Simulation summary

[DD-r²SCANH with spin-orbit coupling] ilmenite-type ZnGeO₃: excess of the least direct gap over the band gap by DD-r2SCANH = 0.19 eV
[DD-r²SCANH with spin-orbit coupling] scandium zirconium oxide (Sc₂Zr₅O₁₃) [R3]: excess of the least direct gap over the band gap by DD-r2SCANH = 0.11 eV
[DD-r²SCANH with spin-orbit coupling] ordered In₀.₅Ga₀.₅PS₄ [P222]: excess of the least direct gap over the band gap by DD-r2SCANH = 0.00 eV
[DD-r²SCANH with spin-orbit coupling] beta-TaON [P2₁/c]: excess of the least direct gap over the band gap by DD-r2SCANH = 0.22 eV